luzonite-type AlGa3As4, lead substitutional on aluminum (Pb_Al), an ordered alloy by r²SCAN → net atomic charge of Pb from Bader analysis, defect charge state +1 0.60 e, net atomic charge of Pb from Bader analysis, defect charge state 0 0.58 e